Computed values

## gallium nitride, In-on-Ga substitution neighboring a Ga-site vacancy (In(Ga)–V(Ga)), charge 0, spin 3/2, about Cs symmetry, nucleus: Ga with 4 N at 1.92 to 1.95 Å, 5.2 Å from the atom with the most spin, mean of 2 alike
r2SCAN on HSE06 geometries results
quadrupole coupling eQVzz/h of ⁶⁹Ga: 10.3 MHz
net spin on the atom (in its Voronoi cell): -0.007 electrons

## beta-Ga2O3 (space group C2/m), Ti on Ga's site next to a vacancy of Ga, charge +1, spin 1/2, on the Ga site with 4 O at a mean 1.84 Å and the Ga site with 4 O at a mean 1.84 Å, about C2 symmetry, nucleus: Ga with 6 O at 1.91 to 2.09 Å, 4.48 Å from the atom with the most spin, mean of 2 alike
DD-PBE0 on HSE06 geometries results
remark: the ground state is unsure; may be spin-contaminated
quadrupole coupling eQVzz/h of ⁶⁹Ga: -14.2 MHz
net spin on the atom (in its Voronoi cell): 0.003 electrons